Q: What does rev-vdW-DF2 on r2SCAN+rVV10 geometries give for one He atom in As2Se3 in non-crystalline form (at the migration bottleneck of one glass model, centred 2.32 Å from the nearest atom before gas insertion, tightest contact 2.68 Å from guest He to host As) (remark: not checked against measurements; a learned potential made the glass)?
A: The gas permeation barrier, taken as the maximum insertion energy along the easiest path through the glass with respect to the free gas is 0.43 eV and the diffusion barrier (highest point on the lowest-barrier path through the glass, relative to the lowest-energy site) is 0.45 eV.

Q: What does rev-vdW-DF2 on r2SCAN+rVV10 geometries give for one CH4 molecule in GeSe2 in non-crystalline form (remark: not checked against measurements; a learned potential made the glass; in some cells the gas only turns or shifts at the saddle, or the barrier is only a lower bound for its path, or a lower path may be missing)?
A: The overall permeation barrier along the optimal minimum-energy path (MEP) through the glass, referenced to the isolated gas species (5-cell median) is 0.87 eV.

Q: What does PBE0-D3(BJ) on r2SCAN+rVV10 geometries give for one H2O molecule in Nb2O5 in non-crystalline form (remark: not checked against measurements; a learned potential made the glass; for the intact gas, which may also react with the glass; in some cells one of the path's saddles is unconfirmed, so the barrier may be too low, or a lower path may be missing, or what the saddle joins is unconfirmed, or the barrier is only a lower bound for its path, or the energy may include a settling of the glass)?
A: The overall permeation barrier along the optimal minimum-energy path (MEP) through the glass, referenced to the isolated gas species (5-cell median) is 0.23 eV.

Q: What does r2SCAN on r2SCAN+rVV10 geometries give for one triplet O2 molecule in amorphous Y2Si2O7 (at one cell's bottleneck, in a ring of 2 Y, 3 Si and 5 O atoms, centred 1.28 Å from the nearest atom of the undisturbed glass, closest contact O to O 2.30 Å) (remark: not checked against measurements; a learned potential made the glass; bonds of the glass change; the search can miss sites where the gas takes an electron or reacts; the gas is partly an ion, which semilocal DFT favours; a lower path may be missing)?
A: The gas permeation barrier, taken as the maximum insertion energy along the easiest path through the glass with respect to the free gas is 3.20 eV and the diffusion barrier (highest point on the lowest-barrier path through the glass, relative to the lowest-energy site) is 2.69 eV.

Q: What does PBE0-D3(BJ) on r2SCAN+rVV10 geometries give for one Xe atom in TiSi2O6 in non-crystalline form (at one cell's bottleneck, in a ring of 4 Ti, 4 Si and 8 O atoms, centred 1.49 Å from the nearest atom of the undisturbed glass, closest contact Xe to O 2.76 Å) (remark: not checked against measurements; a learned potential made the glass; bonds of the glass change)?
A: The gas permeation barrier, taken as the maximum insertion energy along the easiest path through the glass with respect to the free gas is 2.90 eV.

Q: What does r2SCAN+rVV10 give for one HF molecule in SiO2 (amorphous, ordinary density, from bond switching) (at one cell's bottleneck, in a ring of 7 Si and 7 O atoms, centred 2.38 Å from the nearest atom of the undisturbed glass, closest contact H to O 1.57 Å) (remark: not checked against measurements; the glass is a bond-switching model)?
A: The gas permeation barrier, taken as the maximum insertion energy along the easiest path through the glass with respect to the free gas is -0.18 eV, the diffusion barrier (highest point on the lowest-barrier path through the glass, relative to the lowest-energy site) is 0.45 eV and the change in the permeation barrier due to zero-point motion is 0.08 eV.